Computed values

Compound & Space group & Functional & Remark & Result \\
\hline
Bi$_2$Ti & Fddd, No. 70 & HSE06 hybrid DFT & - & calculated E$_{gap}$ 0.00 eV \\
AgLiSO$_4$ & I-4, No. 82 & WC & doubtful & hole effective mass m$_h$* harmonically averaged over directions 7.168 m_e \\